Computed values

compound; case; method; remark; d(Cl–Ge) [Å]; height along the surface normal, measured from the adsorbate-free slab's topmost heavy atom [Å]
bare monoclinic ZrO2(-111); "Cl atom (in Cl3Ge; bonded to Ge) of reacted GeCl4 (split into Cl3Ge (on O and Zr) and Cl (on Zr)), coverage 0.75 per nm²"; r2SCAN+rVV10; other products may be lower; 2.10; 3.3